First-principles data

Calculations on the point defect $\mathrm{K_{Pt}}$ in platinum dialuminide (Fm-3m) with r2SCAN (remark: not checked against measurements) yield a heat of solution of potassium (references: bulk K and bulk Pt) of 5.53 eV.
With transition-state theory on PBEsol, we obtain for a single Al adatom on Ir(110) (remark: the same calculation in r2SCAN+rVV10 missed its lab check on barriers) an adatom hop rate per path along the second-easiest diffusion direction at 25 °C of 3e-11 s⁻¹, an adatom hop rate per path along the second-easiest diffusion direction at 100 °C of 1.3e-06 s⁻¹, an adatom hop rate per path along the second-easiest diffusion direction at 250 °C of 0.26 s⁻¹ and an adatom hop rate per path along the second-easiest diffusion direction at 400 °C of 230 s⁻¹.
Calculations on COH adsorbed on Al/Cu-terminated η2-CuAl(001) (axes b < c < a) with r²SCAN+rVV10//rev-vdW-DF2 (remark: the same calculation in rev-vdW-DF2 missed its lab check) yield an E$_f$ [CH$_4$(g)/H$_2$O(g)/H$_2$(g) reference] of 2.83 eV.
With rev-vdW-DF2, we obtain for O_ad on the (10-11) face of Ru (O adlayer at 10.6 at./nm² (7 at./cell), energetically preferred site of the most weakly held atom, rest of the layer still on the surface) a lowest of the three O normal-mode frequencies in a rigid host of 219 cm⁻¹, a vibrational wavenumber of O in the frozen host (intermediate mode of three) of 324 cm⁻¹ and an O vibrational frequency (highest of three modes, frozen lattice) of 470 cm⁻¹.